First-principles data

* B20 OsSi: r²SCANh theoretical least direct gap 1.15 eV, theoretical band gap with spin-orbit coupling 0.75 eV, density 13.60 g/cm³ [experimental value: band gap = 0.34 eV (cubic FeSi type, 300 K), band gap = 0.34 eV (cubic), density = 13.71 g/cm³ (FeSi type)]
* NiAl31O48 (P1): r²SCAN density 4.05 g/cm³, energy above competing phases 7 meV/atom, cohesive energy 6.39 eV/atom
* NbV2O6 (P1, no. 1), v_V⁰: r²SCAN+U change of the net moment by a vacancy 1 μB
* LaAuBi2 (P4/nmm, no. 129), (112)-oriented surface: r²SCAN+rVV10 surface energy 0.80 J/m2